First-principles data

Within MACE-MPA-0 (machine-learned potential), Al3 As1 N1 P1 [P3m1, trigonal] (under biaxial strain of -1% in the (0001) plane) is found to have an energy relative to the unstrained structure of 1.714 meV per atom and an average in-plane normal stress (+ tensile, − compressive) of -1.560 GPa.

In3Ga5Sb8 [Pm] (+1% uniaxial strain along [001], other dimensions held) was studied in PBE, where its energy relative to the unstrained structure equals 0.792 meV per atom and its stress along the uniaxial loading direction (positive for tension) equals 0.786 GPa.

Within PBEsol, NaNbO3 [R3c] (+2.4% biaxial strain in the (0001) plane) is found to have an energy relative to the unstrained structure of 9.084 meV per atom and an average in-plane normal stress (+ tensile, − compressive) of 5.196 GPa.

Zn2HfSnO6 [R3] (-0.5% uniaxial strain along [11-20]) was studied in SevenNet-l3i5+D3(BJ) (machine-learned potential), where its energy relative to the unstrained structure equals 0.183 meV per atom and its stress along the uniaxial loading direction (positive for tension) equals -1.000 GPa.

CdI2-type MgI2 [P-3m1, trigonal] (under biaxial strain of +1.6% in the (0001) plane, other dimensions fixed) was studied in r²SCAN+rVV10, where its energy relative to the unstrained structure equals 3.321 meV per atom and its average in-plane normal stress (+ tensile, − compressive) equals 0.971 GPa.

In2Ga3N5 [R3m] (-1.2% biaxial strain in the (0001) plane) was studied in SevenNet-0+D3(BJ) (machine-learned potential), where its energy relative to the unstrained structure equals 3.723 meV per atom and its average in-plane normal stress (+ tensile, − compressive) equals -3.845 GPa.

Ru4Ge3Si [R3] (+2% biaxial strain in the (0001) plane, other dimensions held) was studied in r2SCAN, where its energy relative to the unstrained structure equals 15.05 meV per atom and its average in-plane normal stress (+ tensile, − compressive) equals 8.438 GPa.

Within GFN1-xTB (tight binding), SnSi4Ge5 [I-4m2] (+1% uniaxial strain along [110]) is found to have an energy relative to the unstrained structure of 0.532 meV per atom and a stress along the uniaxial loading direction (positive for tension) of 0.719 GPa.

Within PET-OMat-S (machine-learned potential), B20 CoSi [P213, cubic] (under biaxial strain of +0.5% in the (001) plane) is found to have an energy relative to the unstrained structure of 0.645 meV per atom and an average in-plane normal stress (+ tensile, − compressive) of 1.899 GPa.

Sc [R-3m, rhombohedral] (under biaxial strain of +2% in the (0001) plane, other dimensions fixed) was studied in PET-MAD-S 1.6 (machine-learned potential), where its energy relative to the unstrained structure equals 7.473 meV per atom and its average in-plane normal stress (+ tensile, − compressive) equals 2.308 GPa.

Within PBE, thortveitite-type In2Si2O7 (under biaxial strain of +0.75% in the (100) plane) is found to have an energy relative to the unstrained structure of 0.838 meV per atom and an average in-plane normal stress (+ tensile, − compressive) of 1.689 GPa.

Within PET-OMAD-S (machine-learned potential), C8 Si7 Sn1 [R3m, rhombohedral] (under biaxial strain of +1% in the (0001) plane) is found to have an energy relative to the unstrained structure of 3.546 meV per atom and an average in-plane normal stress (+ tensile, − compressive) of 5.003 GPa.

Within PBE, C3 Ge1 Si4 [P-43m, cubic] (under biaxial strain of -1% in the (001) plane) is found to have an energy relative to the unstrained structure of 2.259 meV per atom and an average in-plane normal stress (+ tensile, − compressive) of -2.909 GPa.

Within PET-OMat-S (machine-learned potential), CoCuGeSi [Pmc21] (-1.2% uniaxial strain along [010]) is found to have an energy relative to the unstrained structure of 0.522 meV per atom and a stress along the uniaxial loading direction (positive for tension) of -1.040 GPa.

Mo4 S5 Te3 [Pm, monoclinic] (+2% [010] uniaxial strain) was studied in PBE+D3(BJ), where its energy relative to the unstrained structure equals 3.931 meV per atom and its stress along the uniaxial loading direction (positive for tension) equals 3.263 GPa.

Within PET-OMAD-S (machine-learned potential), Y3In5N8 [Cmm2] (+2.4% biaxial strain in the (001) plane, other dimensions held) is found to have an energy relative to the unstrained structure of 18.07 meV per atom and an average in-plane normal stress (+ tensile, − compressive) of 8.573 GPa.

O4 Si1 Sn1 [Cmmm, orthorhombic] (-0.8% [100] uniaxial strain) was studied in rigid-ion Morse (force field), where its energy relative to the unstrained structure equals 0.651 meV per atom and its stress along the uniaxial loading direction (positive for tension) equals -2.595 GPa.

Within SevenNet-l3i5 (machine-learned potential), Nb1 O5 Ta1 [P21/m, monoclinic] (under biaxial strain of +3.6% in the (001) plane, other dimensions fixed) is found to have an energy relative to the unstrained structure of 47.34 meV per atom and an average in-plane normal stress (+ tensile, − compressive) of 14.02 GPa.

Within PBE, Ge3 Si1 [P-4m2, tetragonal] (-1% [001] uniaxial strain) is found to have an energy relative to the unstrained structure of 0.694 meV per atom and a stress along the uniaxial loading direction (positive for tension) of -0.946 GPa.

Within MACE-MPA-0 (machine-learned potential), rock-salt AgF [Fm-3m, cubic] (under biaxial strain of +0.5% in the (110) plane) is found to have an energy relative to the unstrained structure of 0.000 meV per atom and an average in-plane normal stress (+ tensile, − compressive) of 0.001 GPa.

Within rigid-ion Morse (force field), Ba3 O4 Sr1 [Pm-3m, cubic] (+4.5% axial strain along [001] at fixed cross-section) is found to have an energy relative to the unstrained structure of 14.81 meV per atom and a stress along the uniaxial loading direction (positive for tension) of 4.801 GPa.

Ba3 O9 Ru2 Zr1 [P63/mmc, hexagonal] (under biaxial strain of -1.2% in the (0001) plane) was studied in PET-OMAD-S (machine-learned potential), where its energy relative to the unstrained structure equals 3.095 meV per atom and its average in-plane normal stress (+ tensile, − compressive) equals -3.075 GPa.

Within PET-OMat-S (machine-learned potential), Cr2 Mg1 O4 [I41/amd, tetragonal] (under biaxial strain of +1% in the (001) plane) (remark: doubtful) is found to have an energy relative to the unstrained structure of 1.674 meV per atom and an average in-plane normal stress (+ tensile, − compressive) of 2.379 GPa.

Within GFN1-xTB (tight binding), Al1 As1 Ga1 P1 [Cm, monoclinic] (+1.5% [100] uniaxial strain) is found to have an energy relative to the unstrained structure of 1.411 meV per atom and a stress along the uniaxial loading direction (positive for tension) of 1.329 GPa.

Within PET-OMAD-S (machine-learned potential), delta′-NbN [P63/mmc, hexagonal] (under biaxial strain of -1% in the (11-20) plane) is found to have an energy relative to the unstrained structure of 3.618 meV per atom and an average in-plane normal stress (+ tensile, − compressive) of -5.563 GPa.

Within SevenNet-0 (machine-learned potential), Fe1 Mn1 Ni1 Pd1 [P4mm, tetragonal] (+3.38% shear deformation between [100] and [001]) is found to have an energy relative to the unstrained structure of 2.495 meV per atom and a shearing stress (τ) of 1.859 GPa.

Within GFN1-xTB (tight binding), a 2D form of S1 Se1 W1 (uniaxial strain ε_xx = -0.75%, x ∥ shortest lattice vector) is found to have an energy relative to the unstrained structure of 0.602 meV per atom and an in-plane uniaxial stress (+ tensile, − compressive) of -0.857 N/m.

Mo4Te3 [R-3m] (+0.8% biaxial strain in the (0001) plane) was studied in PET-OMAD-S (machine-learned potential), where its energy relative to the unstrained structure equals 1.529 meV per atom and its average in-plane normal stress (+ tensile, − compressive) equals 1.637 GPa.

TiO2-II (+0.8% [001] uniaxial strain) was studied in PBE, where its energy relative to the unstrained structure equals 0.486 meV per atom and its stress along the uniaxial loading direction (positive for tension) equals 2.030 GPa.

Mo1 O9 W2 [Cmmm, orthorhombic] (+1.5% [001] uniaxial strain) was studied in PBEsol, where its energy relative to the unstrained structure equals 5.421 meV per atom and its stress along the uniaxial loading direction (positive for tension) equals 7.901 GPa.

Within PBEsol, Ge5 Sn3 [P3m1, trigonal] (under biaxial strain of -1% in the (0001) plane) is found to have an energy relative to the unstrained structure of 2.424 meV per atom and an average in-plane normal stress (+ tensile, − compressive) of -1.340 GPa.

Cd1 Mn1 Te2 [P-3m1, trigonal] (-2% [0001] uniaxial strain) was studied in MACE-MPA-0 (machine-learned potential), where its energy relative to the unstrained structure equals 1.403 meV per atom and its stress along the uniaxial loading direction (positive for tension) equals -0.832 GPa.